Pd2Au2Al in I4/mmm by PET-OMat-S (machine-learned potential) => shear modulus (Hill average) 32.41 GPa, Young's modulus (Hill average) 90.35 GPa, elastic constant C11 170.1 GPa, elastic constant C12 123.1 GPa, elastic constant C13 132.2 GPa, elastic constant C33 164.6 GPa
monoclinic MgSnSi2O7 in No. 5 by SevenNet-0 (machine-learned potential) => shear modulus (Hill average) 63.64 GPa, Young's modulus (Hill average) 166.2 GPa, Poisson's ratio (Hill average) 0.306, longitudinal speed of sound in a polycrystal 7.507 km/s, transverse speed of sound in a polycrystal 3.972 km/s, elastic Debye temperature 583.2 K
tetragonal MgAgP in No. 129 by HSE06 hybrid DFT => shear modulus (Hill average) 37.43 GPa, Young's modulus (Hill average) 97.61 GPa, elastic constant C11 138.6 GPa, elastic constant C12 38.60 GPa, elastic constant C13 65.01 GPa, elastic constant C33 134.9 GPa
tetragonal Ca5PdAu4 in No. 123 by DFT (PBEsol) => shear modulus (Hill average) 22.81 GPa, Young's modulus (Hill average) 60.37 GPa, elastic constant C11 79.33 GPa, elastic constant C12 47.16 GPa, elastic constant C13 44.75 GPa, elastic constant C33 80.97 GPa